Computed values

We ran PBEsol ΔSCF on r2SCAN+rVV10 geometries on an O atom (bonded to C and Ga; one of 6 alike) of gaseous tris(acetylacetonato)gallium (Ga(acac)3) (gas phase, single molecule) (remark: its lab check passed, but lacked some of these elements) and found that its core-level O 1s binding energy (from the vacuum level, calibrated to one measured line) is 536.89 eV and its core-level O 1s binding-energy shift (relative to O bonded to 2 H in gaseous H2O) is -3.01 eV.

We ran ωB97X-D3(BJ) on the gas-phase ligand exchange Mo(CH2CHCH2)Cp(CO)2 + Al(CH3)3 → Mo(CH2CHCH2)(CH3)(CO)2 + Al(CH3)2Cp and found that its transition-state entropy at 298 K and 1 bar (relative to the separated reactants, singlet path, step 1 of 2) is -201.8 J/(mol K) and its zero-point contribution to the transition-state enthalpy (relative to the separated reactants, singlet path, step 1 of 2) is 6.2 kJ/mol.

We ran r2SCAN+rVV10 on an I atom (bonded to 2 Ni and 2 Al of the surface) of reacted TiI4 (split into I3Ti (on Ni) and I (on Al and Ni)) on bare, unpassivated (110) NiAl (at a coverage of 1.08/nm²) (remark: other products may be lower) and found that its shortest bond length I-Ni (to the surface) is 2.63 Å, its longest bond length I-Ni (to the surface) is 2.67 Å, its shortest bond length I-Al (to the surface) is 2.95 Å, its longest bond length I-Al (to the surface) is 2.96 Å and its height above the adsorbate-free surface's top heavy atom is 2.1 Å.

We ran r2SCAN+rVV10 on an interstitial Ru atom in alpha-germanium telluride [R3m] and found that its distance from the Ru atom to its nearest neighbour, Ge (charge +1) is 2.46 Å, its distance from the Ru atom to its nearest neighbour, Ge (charge -1) is 2.47 Å and its distance from the Ru atom to its nearest neighbour, Ge (charge -2) is 2.43 Å.

When the reaction Si-H + H2 → Si-H + H2 of one molecule with one Si-H bond in hydrogenated amorphous silicon nitride (SiN:H) with 20% H (modelled as Si44N62H26) (at one 1.48 Å bond picked for a low transition state, with the attacked Si bonded to 1 H and 3 N, and the leaving H to 1 Si) is calculated with r2SCAN+rVV10 (remark: the glass is a bond-switching model; an exchange, so it measures only a rearrangement of the glass), the zero-point correction to the reaction energy (from the free gas and the empty glass, with the by-product removed to the gas) is 0.00 eV.

We ran HSE06-D3(BJ)//r2SCAN+rVV10 with a CCSD(T) cluster correction on the etch step (*O)3SiCl + HF(g) + H2O(g) → (*O)2SiClF + *OH + H2O(g) (HF breaking the Si-O back bond, with H2O as the proton's relay) on α-cristobalite SiO2(101) slab terminated by 4.9 single Si–OH groups per nm² of surface (1.63 nm² surface cell) (remark: r2SCAN+rVV10 missed its lab check on barriers; a higher saddle may lie on the way; a lower path may exist) and found that its activation barrier (from the adsorbed state) is 1.74 eV, its transition-state energy (relative to the separated reactants) is 0.53 eV and its reverse barrier (from the adsorbed products) is 0.62 eV.

When the reaction Ni(dmap)* → Ni(CH3N(CH3)CH2C(CH3)O)* + H* on Ni(111) (dmap: 1-dimethylamino-2-propoxide) is calculated with RPBE//rev-vdW-DF2 (remark: this method puts whole depositions too far uphill), the reaction energy (each species adsorbed separately) is 0.05 eV.

We ran a mean-field microkinetic model on RPBE//rev-vdW-DF2 (worse than guessing on published processes) on CoAl deposition by thermal ALD with successive Co(C5H7O2)2, AlCl3 and H2 exposures on CoAl(110) (mixed Al/Co termination) (doses: 10 Pa for 2 s then 100 Pa for 10 s then 100 Pa for 10 s, with 5 s purges, acac: acetylacetonate) (remark: this model missed its lab check; the model has no sink for the precursor's carbon, so any that stays limits growth; no growth of CoAl; that may be false, as this functional puts deposition too far uphill; not yet steady) and found that its net Al growth per cycle (400 °C) is -0.030 atoms/nm² and its net Co growth per cycle (400 °C) is 0.00 atoms/nm².

When an O atom (bonded to 1 In, 1 Ga and 2 Zn; 3.94 Å from the defect) at interstitial H (charge -1; as H on metal; nearest metals Zn at 1.6 Å, Zn at 1.7 Å, Ga at 2.7 Å, Zn at 3.1 Å and In at 3.1 Å) in low-density a-InGaZnO4 model with ρ = 5.24 g·cm⁻³ is calculated with r²SCAN (remark: not checked against measurements; a learned potential made the glass; usually not the lowest form at this charge; without the cell's charged background, about 0.2 eV higher per unit of positive charge; with the core hole its sign may differ), the initial-state O 1s binding-energy shift (relative to its element's mean in the defect-free film) is -0.44 eV and the initial-state O 1s binding-energy shift (relative to the same atom without the defect) is -0.17 eV.

We ran harmonic transition-state theory on RPBE//rev-vdW-DF2 on the surface step Al(CH3)2Cl* + TaF5* → Al(CH3)2ClF* + TaF4* on the aluminum-terminated (110) face of Al3Ta (remark: further bonds break past the saddle) and found that its log10 of the forward rate constant in s⁻¹ (200 °C, per site at unit coverages) is 8.9, its log10 of the forward rate constant in s⁻¹ (300 °C, per site at unit coverages) is 9.6, its log10 of the forward rate constant in s⁻¹ (400 °C, per site at unit coverages) is 10.0 and its log10 of the backward rate constant in s⁻¹ (300 °C, per site at unit coverages) is 1.3.

We ran TASK on ScRu3C [Pm-3m] (remark: not checked against measurements) and found that its ballistic conductance per area (across the (001) plane) is 0.648 ×10¹⁵ S/m², its ballistic conductance per area (across the (110) plane) is 0.585 ×10¹⁵ S/m², its ballistic conductance per area (across the (111) plane) is 0.592 ×10¹⁵ S/m² and its ballistic conductance per area (mean over all planes) is 0.606 ×10¹⁵ S/m².

We ran r²SCAN on BTO [P4mm] (tetragonal perovskite structure, in tension along [110], other stresses relaxed) (remark: in r2SCAN the structure is unstable, or nearly so, even before it's strained; on a k-mesh that may miss the band edges) and found that its calculated band gap (at 0% tensile strain) is 2.22 eV, its calculated band gap (at 1% tensile strain) is 2.20 eV, its calculated band gap (at 2.5% tensile strain) is 2.17 eV, its calculated band gap (at 5% tensile strain) is 2.09 eV, its calculated band gap (at 7.5% tensile strain) is 1.98 eV and its calculated band gap (at 10% tensile strain) is 1.82 eV.

We ran BEEF-vdW on rev-vdW-DF2 geometries on an ordered monolayer of the thiol C7H8S (R-SH → RS* + H*, R = benzyl, H* on a surface anion) on pristine (-111) facet of monoclinic-phase HfO2 (molecules packed at 2.29 per nm², 1 to a cell) (remark: not checked against measurements) and found that its reaction energy per molecule (from the uncoated surface and the gas, negative if favourable) is -1.38 eV.

We ran RPBE on a 4-atom Mg cluster on bare TiN(111), ending in Ti (lowest form found, unreacted with the surface) (remark: the same calculation in r2SCAN+rVV10 missed its lab check; the program warned about an electronic state; the slab's magnetism may be an artefact) and found that its binding energy per atom against isolated adatoms (positive if bound) is 0.09 eV and its energy to detach one atom as an isolated adatom is 0.19 eV.

When WOCl2(ads) → WOCl(ads) + Cl(ads) on the W(110) surface is calculated with r2SCAN+rVV10//rev-vdW-DF2 (remark: this method puts whole depositions too far uphill), the reaction energy (each species adsorbed separately) is -0.91 eV.

When an interstitial W atom in gallium nitride (total magnetic moment 1 μB for q = +3 and 2 μB for q = +2, metastable configuration at q = +3) is calculated with HISS (remark: such values missed their lab check), the relaxation energy (charge +3, from the geometry of charge +2) is 0.64 eV, the Huang Rhys factor (charge +3, from the geometry of charge +2) is 15, the effective phonon energy (charge +3, along the +3/+2 configuration coordinate) is 36 meV, the relaxation energy (charge +2, from the geometry of charge +3) is 0.74 eV, the Huang Rhys factor (charge +2, from the geometry of charge +3) is 18 and the effective phonon energy (charge +2, along the +3/+2 configuration coordinate) is 37 meV.

We ran ωB97M-V/SMD//B3LYP-D4 on the aqueous cleavage of the Zr-N bond of Zr(OH)3-NH2 (a cluster model of the oxidised surface of a nitride of Zr) by HCl (3 further explicit waters, etchant at 1 mol/L, its parts already together, a path on which the metal first binds the new group) (remark: this method missed its lab check; the metal has fewer neighbors than in many solids, so may react far more easily than its film; the metal may hold too few waters; ωB97M-V's barriers on metals are below measured ones) and found that its gas-phase electronic part of the Gibbs energy barrier at 25 °C is 4.5 kJ/mol, its continuum solvation part of the Gibbs energy barrier at 25 °C is 49.2 kJ/mol, its zero-point part of the Gibbs energy barrier at 25 °C is 2.4 kJ/mol, its thermal enthalpy part of the Gibbs energy barrier at 25 °C is -2.4 kJ/mol and its entropic (-TΔS) part of the Gibbs energy barrier at 25 °C is 4.8 kJ/mol.

We ran optB88-vdW//rev-vdW-DF2 on AlH2(EtCp) adsorbed on Al-terminated RuAl(100) (remark: the same calculation in rev-vdW-DF2 missed its lab check on binding energies) and found that its harmonic free energy of adsorption at 10 Pa (200 °C) is -1.18 eV, its harmonic free energy of adsorption at 10 Pa (300 °C) is -0.88 eV and its harmonic free energy of adsorption at 10 Pa (400 °C) is -0.58 eV.

We ran transition-state theory on r2SCAN+rVV10 on a single Ag atom adsorbed on the Cl-passivated Si(100)-2×1 surface with one Cl per dimer atom (remark: this method missed its lab check on barriers; may depend on the cell and k-mesh) and found that its rate per path of hopping in the easiest direction (25 °C) is 8e+07 s⁻¹, its rate per path of hopping in the easiest direction (100 °C) is 5.2e+08 s⁻¹, its rate per path of hopping in the easiest direction (250 °C) is 4.4e+09 s⁻¹ and its rate per path of hopping in the easiest direction (400 °C) is 1.5e+10 s⁻¹.

We ran LAK on r2SCAN geometries on an In atom (neighbours O at 2.05, 2.12, 2.19 and 2.24 Å; H at 1.89 and 1.94 Å; nearest metal Zn at 2.96 Å; 1.83 Å from the defect) at an O vacancy holding two H (charge +1; as two H on metals; the missing O was bonded to 1 In, 1 Ga and 2 Zn; nearest metals In at 1.8 Å, Zn at 2.2 Å, Zn at 2.2 Å, Ga at 2.3 Å and Zn at 3.5 Å) in amorphous In-Ga-Zn-O (In:Ga:Zn = 2:1:1) (remark: a learned potential made the glass; the structure isn't a minimum in HSE06; this form is never the stable one in HSE06) and found that its net s spin on the atom (in its PAW sphere) is -0.013 electrons, its net p spin on the atom (in its PAW sphere) is -0.009 electrons and its net d spin on the atom (in its PAW sphere) is 0.023 electrons.

When the polar Pca2₁ phase of ZrO2 with 12.5 cat.% Gd and 12.5 cat.% Nb (zero external stress, random alloy modelled by one Zr24Gd4Nb4O64 SQS) is calculated with LDA, the mean static permittivity (at fixed strain) is 27.2, the static permittivity along the long axis a (at fixed strain) is 22.9, the static permittivity along b (at fixed strain) is 29.6 and the static permittivity along the polar axis c (at fixed strain) is 29.0.

When the reaction O-H* + MoO2(acac)2 → O-MoO(OH)(acac)2* (MoO2(acac)2 = bis(acetylacetonato)dioxomolybdenum) on amorphous MoO3, OH coverage 4.1 nm⁻² (native MoOx model) (A = 1.46 nm², P = 10 Pa) is calculated with transition-state theory on rev-vdW-DF2//r2SCAN+rVV10 (remark: this method missed its lab check on sticking probabilities; an upper limit; from a constrained structure, not a true saddle; one patch of a glass that a learned potential made; the product can fall back, so it assumes a further step that takes 1 s; with estimated vibrations), the log10 of the net rate per site in s⁻¹, ignoring competing reactions (150 °C) is -14.5, the log10 of the net rate per site in s⁻¹, ignoring competing reactions (250 °C) is -13.0, the log10 of the net rate per site in s⁻¹, ignoring competing reactions (350 °C) is -13.7 and the log10 of the net rate per site in s⁻¹, ignoring competing reactions (450 °C) is -14.1.

We ran ωB97M-V/C-PCM//B3LYP-D4 with no outer waters on the aqueous equilibrium [AsO2(OH)2]⁻ + C2H5NO2 + H2O ⇌ [As(C2H4NO2)(OH)5]⁻ (ligand, in any protonation state: glycinate) (remark: not checked against measurements, and ωB97M-V/SMD's mean absolute error on binding constants is 8.1 log units) and found that its log10 of the equilibrium constant at 25 °C is -4.1.

When gaseous SiMe(OH)2⁻ (singlet, anion of: dihydroxo(methyl)silicon) is calculated with ωB97X-D3(BJ), the Si-C distance is 1.924 Å, the Si-O distance (center to ligand) is 1.745 Å, the C-Si-O angle is 96 degrees and the O-Si-O angle is 103 degrees.